* a-InZnO (In:Zn = 2:1), O atom (bonded to 2 In and 2 Zn; 3.15 Å from the defect) at interstitial H (charge -1; as H on metal; nearest metals Zn at 1.7 Å, In at 2.0 Å, Zn at 2.5 Å, In at 3.1 Å and In at 3.3 Å): r²SCAN (remark: such values missed their lab check; a learned potential made the glass; usually not the lowest form at this charge; includes a lasting rearrangement of the glass) ¹⁷O quadrupole coupling constant (C_Q) 2.50 MHz, ηQ 0.19
* OH-terminated amorphous InGaZnO₄ (6.9 OH nm⁻²), band of the rock of CH3 bonded to C (mixed with the skeletal bend at Al bonded to C and three O; the 4th highest in wavenumber of 4 such; one mode per cell) at the reacting site before the step O-AlMe(OiPr)* + H2O → O-Al(OH)(OiPr)* + CH4 (earlier: AlMe2(OiPr) monomer binds at O-H and loses Me as CH4), in-plane cell area of 1.2 nm²: r²SCAN+rVV10 (remark: not checked against measurements; one small patch, and a learned potential made the glass) integrated IR absorption intensity per cell, polarised along the surface normal 2.5 km/mol
* the reaction Si2H6* → 2 SiH3* on Ru(0001) precovered with 5.9 Cl per nm², 1.02 nm² cell: rev-vdW-DF2 (remark: this method missed its lab check on clean surfaces' barriers; the barrier may be too low, as DFT didn't follow the whole path) reverse activation energy relative to the separately adsorbed products 1.27 eV, transition-state energy relative to the gas-phase reactant -2.35 eV
* homogeneous gas reaction in which SnH₃Cl and SiH₄ swap ligands to yield SnH₄ and SiH₃Cl: ωB97X-D3(BJ) interatomic distance R(Si-Cl) of the newly created bond in the second product 2.05 Å, Mayer's bond order for the new silicon-chlorine bond in the second-listed product 1.13, Hirshfeld charge on Si in the second product 0.34 e
* hexagonal zirconium (Zr) (space group P6₃/mmc, no. 194), hafnium substitutional (Hf_Zr): RPBE on r²SCAN geometries (remark: not checked against measurements) solution energy of Hf relative to bulk Hf 0.00 eV
* rutile tin dioxide, nickel incorporated on the tin sublattice (Ni_Sn), charge -2, spin 1, about D2h symmetry, nucleus: Ni with 6 O at 2.08 to 2.09 Å, part of the defect and with the most spin: PBEsol on HSE06 geometries (remark: not checked against measurements; not a gapped ground state in this method) nickel-61 quadrupolar coupling constant CQ 8.61 MHz
* tetragonal Al₃Hf (space group I4/mmm, no. 139), unsupported 1.88-nm-thick nanosheet with (101) faces, made, D0_22, 21-layer slab, both surfaces Al-terminated, cleavage plane 0.90 Å above the next Al plane, T = 300 K, transport along [010]: PBEsol + non-self-consistent spin-orbit coupling on rescaled r²SCAN geometries (remark: not checked against measurements; partly reconstructed from the ideal cut) width-normalised Sharvin conductance GSh/W 9.53 G₀/nm, ballistic conductance per unit cross-sectional area 0.393 ×10¹⁵ S/m², per-area ballistic conductance ratio (G/A)/(G/A)_bulk 0.765, σ/σ_bulk in the constant relaxation time approximation with τ = τ_bulk 0.646
* the gas-phase protolysis WBr4Cl + HCl → WBr3Cl2 + HBr: CCSD(T)//ωB97X-D3(BJ) (remark: the same calculation in ωB97M-V missed its lab check on transition metals' reaction enthalpies; strong spin-orbit coupling is left out) enthalpy of reaction at 298 K 5.9 kJ/mol
* cubic tungsten (W) (space group Im3̄m, no. 229), unsupported 1.12-nm-thick nanosheet with (110) faces, made, 5-atomic-layer slab, ordered O adsorption on the top side at a coverage of 7 × 10¹⁴ atoms/cm², conduction along [11̄1̄] at 300 K: PBEsol + non-self-consistent spin-orbit coupling on rescaled r²SCAN geometries (remark: not checked against measurements) width-normalised ballistic conductance for a chemical potential shift of -0.2 eV 10.9 G₀/nm, width-normalised ballistic conductance for a chemical potential shift of -0.1 eV 10.9 G₀/nm, width-normalised ballistic conductance for a chemical potential shift of +0.1 eV 12.5 G₀/nm, width-normalised ballistic conductance for a chemical potential shift of +0.2 eV 12.6 G₀/nm
* C diffusion along the coincidence interface of Cu(111) with two sheets of graphene, graphene strained by -1.5% and -1.5% to fit a 12:13 surface-cell match at 16.1° rotation: r²SCAN+rVV10 (remark: the same calculation in r2SCAN missed its lab check; an idealized interface) Em of interstitial C along [1̄01] 0.36 eV, Em of interstitial C along [12̄1] 0.36 eV
* gaseous MgPhCl, name: chloro(phenyl)magnesium: ωB97M-V//ωB97X-D3(BJ) energy change of the cation on relaxation from the neutral geometry (with rearrangement) -0.75 eV, anion relaxation energy (E_relaxed − E_neutral geometry) -0.58 eV
* cubic nickel disilicide (NiSi₂) (space group Fm3̄m, no. 225), fluorite lattice, pulled along [111], free to deform laterally and in shear: r²SCAN d(Si–Si) (most elongated Si–Si bond, tensile strain ε = 0%) 2.692 Å, d(Si–Si) (most elongated Si–Si bond, tensile strain ε = 1%) 2.707 Å, d(Si–Si) (most elongated Si–Si bond, tensile strain ε = 2.5%) 2.731 Å, d(Si–Si) (most elongated Si–Si bond, tensile strain ε = 5%) 2.779 Å, d(Si–Si) (most elongated Si–Si bond, tensile strain ε = 7.5%) 2.831 Å, d(Si–Si) (most elongated Si–Si bond, tensile strain ε = 10%) 2.891 Å
* amorphous In-Ga oxide (In:Ga = 1:5), Ga atom (bonded to 5 O; to 4 O without the defect; 3.94 Å from the defect) at interstitial H (charge +1; as a hydroxyl; nearest metals Ga at 2.4 Å, Ga at 2.6 Å, Ga at 2.9 Å, Ga at 2.9 Å and In at 3.1 Å): r²SCAN (remark: such values missed their lab check; a learned potential made the glass; includes a lasting rearrangement of the glass; the sign means little, as η is near 1) ⁷¹Ga NMR quadrupolar coupling parameter C_Q 14.1 MHz, ηQ 0.91
* B3 aluminum arsenide, manganese interstitial (Mnᵢ): HSE (remark: a lower state may be missing; this method missed its lab check) maximum stable charge state 2 e, lowest stable charge state q 0.00 e
* the aqueous cleavage of the Ti-N bond of Ti(OOH)(OH)2-NHTi(OH)3 (a cluster model of titanium nitride in peroxide) by water, 3 further explicit waters, in pure water, hydrolysis: ωB97M-V/SMD//B3LYP-D4 (remark: this method missed its lab check; includes the metal's uptake of water; the metal may hold too few waters; forms with a further bridge, which can be much lower, were left out) electronic energy of the transition state relative to the separated reactants (Ti-N breaks and H transfer) -52.2 kJ/mol, E_elec(PC) rel. to isolated reactants -163.3 kJ/mol
* gas-phase abstraction Rh(C5H4Et)(CO)2 + NH₂ -> Rh(cyclo[C(CHCH₃)CHCHCHCH])(CO)₂ + NH₃: PBE0-D3(BJ)//ωB97X-D3(BJ) (remark: the same calculation in ωB97M-V missed its lab check on activation energies) enthalpy of the doublet transition state relative to the separated reactants at 298 K 3.3 kJ/mol
* hydroxylated m-HfO₂(001) with 7.6 bridging OH/nm², band of the O-H stretch of hydrogen-bonded OH bonded to two Hf (one mode per cell) at the reacting site after the step O-H* + O-MoO2Cl* → (O)2MoO2* + HCl (earlier: MoO2Cl2 binds at O-H and loses Cl as HCl), in-plane cell area of 1.1 nm²: rev-vdW-DF2 (remark: not checked against measurements; the product may have lower forms) integrated IR absorption intensity per cell, polarised along the surface normal 3.8 km/mol
* amorphous In-Ga-Zn oxide (In:Ga:Zn = 1:2:1), Zn atom (bonded to 4 O; 3.88 Å from the defect) at interstitial H (charge +1; as a hydroxyl; nearest metals Zn at 2.2 Å, Zn at 2.6 Å, Ga at 2.7 Å, Ga at 2.8 Å and In at 2.9 Å): r²SCAN (remark: such values missed their lab check; a learned potential made the glass) nuclear quadrupole coupling constant C_Q of ⁶⁷Zn 17.5 MHz, ηQ 0.89
* (111) face of β-PbF₂, reaction PbH* + F* + SiH4(g) → PbH2* + SiH3F(g) at a top Pb atom (originally bonded to 7 F), surface area of 1.35 nm² per cell: HSE06-D3(BJ)//r²SCAN+rVV10 (remark: not checked against measurements; a state may be metastable; may include a rearrangement of the surface) ΔE_uptake of the ligand 0.20 eV
* cubic AlSc (space group Pm3̄m, no. 221), cobalt incorporated on the scandium sublattice (Co_Sc): PBEsol on r²SCAN geometries Co magnetic moment 0 μ_B
* adsorbate-free Co(0001), surface Co atom (bonded to H and 9 Co, and to C of the adsorbate; 0.1 Å above the adsorbate-free surface's top heavy atom) beside intact adsorbed AlEt3, at a coverage of 1.19/nm²: r²SCAN ΔSCF on r²SCAN+rVV10 geometries (remark: its lab check passed, but had no case like this; partly dissociated, with a bond stretched by over 18%; at best metastable, as a reacted form is lower; about the mean of a spin-split line) XPS chemical shift of Co 2p3/2 from the substrate component -0.10 eV, Co 2p3/2 core-level shift excluding final-state screening, relative to the same line of the substrate -0.16 eV, final-state term of ΔEB(Co 2p3/2) relative to the substrate peak 0.06 eV
* β-ZrF₄(100) with one additional formula unit of ZrF₄, added Zr atom (originally bonded to 6 F) carrying 2 OH (the surface has 2 F fewer), surface area of 1.54 nm² per cell: r²SCAN+rVV10 Bader charge on Zr 2.83 e, total net charge on the ligands (Bader) -1.25 e, outward displacement of the Zr atom -0.28 Å, length of the shortest bond between Zr and a surface atom 2.13 Å, remaining surface coordination of the Zr atom, ligands excluded 3
* reaction Pt(CH3)3(Cp)* → Pt(CH2)(CH3)2(Cp)* + H* on Si-terminated PtSi(011) (axes b < a < c) precovered with 2.5 H per nm², in-plane cell area 1.58 nm²: rev-vdW-DF2 (remark: this method missed its lab check on clean surfaces' barriers; any barrier to entering the layer is left out) transition-state energy relative to the gas-phase reactant 0.16 eV
* gaseous GaFI, name: fluoroiodogallium: G0W0@ωB97X-D3(BJ)//ωB97X-D3(BJ) (remark: not checked against measurements) EB of occupied level 1 (numbered from the HOMO, degenerate levels grouped) 9.1 eV, EB of occupied level 2 (numbered from the HOMO, degenerate levels grouped) 10.4 eV, EB of occupied level 3 (numbered from the HOMO, degenerate levels grouped) 10.5 eV, EB of occupied level 4 (numbered from the HOMO, degenerate levels grouped) 12.2 eV, EB of occupied level 5 (numbered from the HOMO, degenerate levels grouped) 13.0 eV, EB of occupied level 6 (numbered from the HOMO, degenerate levels grouped) 14.2 eV